{"compound": "rhombohedral SnRaF6", "space_group": "R-3, #148", "method": "DFT (PBEsol)", "bulk modulus [GPa]": 33}
{"compound": "tetragonal AlZnBaSi2", "space_group": "I-4m2, #119", "method": "HSE03", "calculated bandgap [eV]": 0.0}
{"compound": "tetragonal MgLi2GeTe4", "space_group": "I-4, #82", "method": "HSE06 hybrid DFT", "V/N [Å^3/atom]": 31}
{"compound": "monoclinic Ta2Cr2C3", "space_group": "C2/m, #12", "system": "+1% biaxial strain in the (010) plane", "method": "PBEsol+DMFT", "highest long-lived on-site d-electron moment in the paramagnetic (PM) phase [μ_B]": 0.250, "max. d-shell μ_inst [μ_B]": 1.902, "quasiparticle mass enhancement 1/Z": 1.206}